crystal & space group & system & functional & remark & result \\
\hline
Sc5GeTe4 & I4/m, no. 87 & (100) surface, 13.7 Å film & HSE06 hybrid DFT & doubtful: it includes the strain energy of another functional's geometry & surface formation energy 0.82 J m-2 \\
WPd6Zn & P4/mmm, no. 123 & neutral Pd-site vacancy (next to 8 Pd, 2 W and 2 Zn), 32-atom cell & r2SCAN meta-GGA & - & mean outward relaxation of the nearest neighbours around the defect -0.052 Å; max. displacement of host atoms 0.122 Å \\
Zr3TaS8 & R-3m, no. 166 & - & r2SCAN+D3(BJ)-ATM & - & V/N 22.3 Å^3/atom \\
Mg2Y3Ag & P4/mmm, no. 123 & neutral Ag-site vacancy, 24-atom cell & HSE12s & - & density of states within about 0.4 eV of the Fermi energy 0.812 states/eV per atom \\
Mo2Ir3B5 & Imm2 & neutral Ir vacancy (4-fold site), 50-atom cell, from the pure elements & MS1 & doubtful: it includes the strain energy of another functional's geometry & energy of formation 3.54 eV \\
Sr2CaAu2 & P4/mbm & neutral Sr-on-Ca antisite, 40-atom cell, from the pure elements & HSE06 hybrid DFT & doubtful: it includes the strain energy of another functional's geometry & energy of formation 0.19 eV \\
LuPt2Si2 & P4/nmm, no. 129 & Y replacing Lu, 1 in 8 & r2SCAN meta-GGA & - & density of states within about 0.4 eV of the Fermi energy 0.409 states/eV per atom \\
Zr3HfO8 & Pmm2 & N substituting for O (site 1 of 6), 12.5% N & r2SCAN meta-GGA & doubtful & maximum local spin moment 0.564 μB \\
NiBiF5 & C2/c, no. 15 & - & DFT (PBEsol) & not the ground state & computed width of the largest electronic gap close to E_F 0.954 eV; computed energy of the lowest unoccupied state relative to the highest occupied state 0.954 eV \\
Y8As4P3S & R-3m, no. 166 & neutral Y-site vacancy (next to 3 As, 2 P and 1 S), 32-atom cell, from the pure elements & mBEEF & doubtful: it includes the strain energy of another functional's geometry & energy of formation 5.44 eV \\
Sc2MnRh3 & Cmmm, no. 65 & (100) surface, 6.5 Å film & DFT-LDA & - & vacuum work function 4.17 eV \\
ZnTe & Pmmn, no. 59 & (010) surface, 6.6 Å film & HSE06 hybrid DFT & - & average distance from each atom to its closest neighbor 2.627 Å; separation of the film's two opposite outermost atomic planes 4.478 Å; shortest interatomic distance 2.606 Å \\